formula & symmetry & method & result \\
\hline
Ba$_{2}$TaOS$_{3}$ & #71 & r2SCAN & interband part of Im ε(ω) at a photon energy of 0.5 eV 0.15; interband part of Im ε(ω) at a photon energy of 0.75 eV 0.27; interband part of Im ε(ω) at a photon energy of 1 eV 0.42; interband part of Im ε(ω) at a photon energy of 1.25 eV 0.45; interband part of Im ε(ω) at a photon energy of 1.5 eV 0.29; interband part of Im ε(ω) at a photon energy of 2 eV 0.22 \\
YSc$_{2}$AlN & #123 & r2SCAN & interband part of Im ε(ω) at a photon energy of 0.5 eV 0.00; interband part of Im ε(ω) at a photon energy of 0.75 eV 0.41; interband part of Im ε(ω) at a photon energy of 1 eV 3.1; interband part of Im ε(ω) at a photon energy of 1.25 eV 11; interband part of Im ε(ω) at a photon energy of 1.5 eV 17; interband part of Im ε(ω) at a photon energy of 2 eV 26 \\
CaAg$_{4}$In$_{4}$ & #87 & r2SCAN & interband part of Im ε(ω) at a photon energy of 3 eV 8.0; interband part of Im ε(ω) at a photon energy of 5 eV 2.5 \\
AuSb2As & R-3m & r2SCAN & interband part of Im ε(ω) at a photon energy of 3 eV 5.1; interband part of Im ε(ω) at a photon energy of 5 eV 1.9 \\